formula & symmetry & method & remark & result \\
\hline
CGaRu & No. 11 & DFT (r2SCAN) & - & formation energy 0.4 eV/atom \\
FIN2Sr4 & No. 166 & AM05 & - & calculated band gap 1.6 eV \\
NaSSeY & No. 160 & DFT (PBEsol) & - & onset of strong absorption (10 per μm) 2.797 eV; reflectance at 589 nm 23.27 %; refractive index at 589 nm 2.864; extinction coefficient at 589 nm 0.000; refractive index at 193 nm 2.303; extinction coefficient at 193 nm 1.997 \\
Ca5Mn5O13 & No. 83 & r2SCAN+rVV10 & not the ground state; doubtful: it includes the strain energy of another functional's geometry & formation energy -2.7 eV/atom \\